Q: What does DFT (PBEsol) give for tetragonal ordered Zr2Sn0.75Ge0.25 [I4mm]?
A: The bulk modulus B_0 is 112 GPa.

Task: estimate the PET-OMAD-S (machine-learned potential) result for AuZnIn [F-43m].
Answer: bulk modulus B_0 81 GPa

Q: What does MACE-MPA-0 (machine-learned potential) give for monoclinic Y2ScIn3Se6 [C2/m]?
A: The bulk modulus B_0 is 33 GPa.

Task: estimate the PET-MAD-S 1.6 (machine-learned potential) result for Ba3HfSn2O9 [P-3m1].
Answer: bulk modulus B_0 157 GPa

Q: What does DFT (PBEsol) give for rhombohedral ordered Si0.5Ge0.125Sn0.375 [R3]?
A: The bulk modulus B_0 is 43 GPa.

Q: What does MACE-MPA-0 (machine-learned potential) give for Ga6N2PAs3 [P3m1]?
A: The bulk modulus B_0 is 79 GPa.

Task: estimate the PET-OMat-S (machine-learned potential) result for cubic AgCu7 [Fm-3m].
Answer: bulk modulus B_0 133 GPa

Q: What does HSE06 hybrid DFT give for orthorhombic ReMoB2 [Amm2]?
A: The bulk modulus B_0 is 358 GPa.

Q: What does DFT (PBEsol) give for TaRhPt [P63/mmc]?
A: The bulk modulus B_0 is 272 GPa.

Q: What does DFT (PBEsol) give for orthorhombic CaHfO3 (calcium hafnate) [Imma]?
A: The bulk modulus B_0 is 174 GPa.

Q: What does PET-OMat-S (machine-learned potential) give for tetragonal Ni4Mg2In5Sn [P-42m]?
A: The bulk modulus B_0 is 72 GPa.

Q: What does PET-OMat-S (machine-learned potential) give for GaAl4As4Bi [I-4m2]?
A: The bulk modulus B_0 is 57 GPa.

Q: What does DFT (PBEsol) give for NiAs-type AlAs [P63/mmc]?
A: The bulk modulus B_0 is 90 GPa.
Experimentally, it has a bulk modulus of 73 GPa (NiAs type, high-pressure phase, extrapolated to zero pressure, EDXD).

Task: estimate the DFT-LDA result for rhombohedral NaRhS2 [R-3m].
Answer: bulk modulus B_0 78 GPa

Task: estimate the DFT (PBEsol) result for CsZnAs [P-6m2].
Answer: bulk modulus B_0 33 GPa

Q: What does PET-OMAD-S (machine-learned potential) give for orthorhombic GaAlPSb [Pmc21]?
A: The bulk modulus B_0 is 62 GPa.